Calculated properties

the reaction CH3CH2I* → C2H5* + I* on Ir(111) precovered with 1.9 (MeCp) per nm², 1.61 nm² cell
functional: rev-vdW-DF2
remark: not checked against measurements
reaction energy for separately adsorbed reactants and products: -1.20 eV

reaction Hf(CH3NCH2)(N(CH3)2)2(Cp)* → Hf(N(CH3)2)2(Cp)* + CH3NCH2* on Hf/N-terminated HfN(100)
functional: optB88-vdW//rev-vdW-DF2
remark: this method puts whole depositions too far uphill
reaction energy for separately adsorbed reactants and products: 0.00 eV